First-principles data

r2SCAN+rVV10 gives a Si dangling bond (backed by three Si) near the interface of HfO2 on Si(001) (0.6 Å into the Si from interface 1, the upper (001) face of Si against HfO2, total charge 0, reaction: Si• + H2 → Si-H + H) (remark: one path at one site in one model; the same calculation in HSE06 missed its lab check) a reaction energy from isolated reactants to isolated products of 1.35 eV.